## clean (111) surface of iridium, surface Ir atom (bonded to 9 Ir, and to C and Ir of the adsorbate; 0.2 Å above the adsorbate-free surface's top heavy atom) beside intact adsorbed (1,5-cyclooctadiene)(ethylcyclopentadienyl)iridium, at a coverage of 0.63/nm²
RPBE ΔSCF on r2SCAN+rVV10 geometries results
remark: its lab check passed, but had no case like this; partly dissociated, with a bond stretched by over 18%
Ir 4f7/2 core-level binding energy relative to EF (calibrated against one experimental peak): 60.51 eV
Ir 4f7/2 core-level shift with respect to the substrate line: -0.30 eV